Calculated properties

Ca$_3$EuZr$_4$O$_{12}$ [Pm] by DFT (r2SCAN) => calculated lowest direct bandgap 0.64 eV
HfCo$_3$B [Pm$\bar{3}$m] by DFT (r2SCAN) => mean Bader charge on hafnium atoms 1.71 e, mean Bader charge on cobalt atoms -0.39 e, mean Bader charge on boron atoms -0.53 e
FeAlGe [I4mm] by DFT (r2SCAN) => shear modulus G 84.2 GPa, Young modulus 209 GPa, Poisson ratio 0.24, calculated density 6.57 g/cm3, B 134 GPa, universal anisotropy factor A$_U$ 1.0
Sr$_3$AuSn$_3$ [C2/m] by DFT (r2SCAN) => DOS at E$_F$ with SOC 0.28 per eV per atom
La$_6$Ag$_5$ [Immm] by DFT (r2SCAN) => product of resistivity and electron mean free path along the least favourable axis 23.8 ×10⁻¹⁶ Ω m²
aluminium monoselenide [R3m] by r²SCAN with spin–orbit coupling => valence-band spin-splitting energy 0.00 meV, CB spin splitting 0.00 meV
TlCaVO$_4$ [P2$_1$/m] by r²SCAN+rVV10 shifted to the HSE06 gap => direct optical absorption onset E$_{onset}$ at 1 μm⁻¹ 5.07 eV, calculated blueshift of the absorption onset from the bandgap 0.25 eV, direct optical absorption onset E$_{onset}$ at 10 μm⁻¹ 5.29 eV, direct optical absorption coefficient α at λ = 589 nm 0.00 per μm, ideal PCE at 0.5 μm absorber thickness (direct transitions only) 0.0 %
ordered SnTe$_{0.25}$S$_{0.75}$ [Pm] by DFT (r2SCAN) => r2SCAN gap without SOC 0.61 eV
Sr$_2$Au$_6$Ge$_3$ [P$\bar{6}$2m] by DFT (r2SCAN) => CIE 1976 lightness 78, CIELAB a* 0.00, CIE b* 8, C*$_{ab}$ 8
CsTlZrCl6 [P-31c] by r²SCAN+rVV10 => average QTAIM atomic volume of Cs 38.6 Å³, average QTAIM atomic volume of Tl 33.7 Å³, average QTAIM atomic volume of Zr 11.7 Å³, average QTAIM atomic volume of Cl 34.6 Å³
Fr$_3$Rh$_2$H$_9$ [P6$_3$/mmc] by DFT (r2SCAN) => ΔE$_{hull}$ 0.0 meV per atom, calculated density 5.30 g/cm3, formation energy per atom including spin-orbit coupling -0.319 eV atom⁻¹
NiRh$_3$Ga$_2$ [P4/mmm] by DFT (r2SCAN) => total magnetic moment per atom 0.3 μB/atom
Sc$_4$Zr$_5$ [I4/mmm] by DFT (r2SCAN) => product of resistivity and electron mean free path along the least favourable axis 16.3 ×10⁻¹⁶ Ω m²
CuInTiSe3 [P21/m] by DFT (r2SCAN) => real relative permittivity (n² − k²) at 633 nm 11, Im(ε) at 633 nm 14
La$_2$Au$_3$ZnSn$_4$ [P$\bar{4}$m2] by DFT (r2SCAN) => real relative permittivity (n² − k²) at 633 nm 0.51, Im(ε) at 633 nm 25
Ca$_3$Rh$_2$P$_2$ [Pbcm] by DFT (r2SCAN) => plasma frequency 2.47 eV, rms electron group velocity at E$_F$ 4.53 ×10⁵ m/s, resistivity–mean free path product (ρλ) 38.4 ×10⁻¹⁶ Ω m², lowest plasma frequency ω$_p$ 0.81 eV, max. plasma freq. 3.69 eV, ρλ along the most favorable axis 18.6 ×10⁻¹⁶ Ω m²